formula; symmetry; theory; remark; result
Nb2VMo; Fm-3m; MACE-MPA-0 (machine-learned potential); without LO-TO splitting; highest-frequency Γ mode without LO–TO splitting 223 cm^-1
CsMgAgS2; Cmme; PBEsol; -; "polycrystalline shear modulus in the Voigt-Reuss-Hill approximation 10.67 GPa; modulus of elasticity (Hill average) 27.72 GPa; Poisson's ratio (Hill) 0.298; speed of sound (longitudinal, polycrystalline) 2.998 km/s; S-wave velocity of the polycrystalline material 1.607 km/s"
Zr2Si3C5; Imm2; PBEsol; -; Debye characteristic temperature from elastic data 726.0 K
Cu2HfSe3; P21/m; M06-SX; -; calculated smallest direct gap 1.556 eV